Calculated properties

A-La2O3, Y at the La position, charge +1, spin 1/2, about C1 symmetry, nucleus: La with 7 O at 2.33 to 2.80 Å, 2.8 Å from the atom with the most spin | r²SCAN on HSE06 geometries (remark: the isotropic part lacks core polarization) | ¹³⁹La Fermi contact hyperfine coupling: -14.4 MHz | axial component T of the ¹³⁹La A-tensor (A∥ = a_iso + 2T): -1.05 MHz